Calculated properties

[r2SCAN+rVV10 + transition-state theory with a kT/h prefactor] Si dangling bond (backed by one Ge, one O and one Si) near the interface of HfO2/SiO2 on Si0.5Ge0.5(001) strained to Si, 0.4 Å into the Si0.5Ge0.5 from interface 4, the lower (001) face of Si0.5Ge0.5 against SiO2, total charge 0, reaction: among the atoms of Si• + HF, a step that breaks Hf-F and forms Si-F (remark: one path at one site in one model; a more direct path may be much lower; the reactants have a lower arrangement; not checked against measurements): log10(forward rate / 1 s⁻¹) at 125 °C = -7.8, log10(forward rate / 1 s⁻¹) at 400 °C = 0.9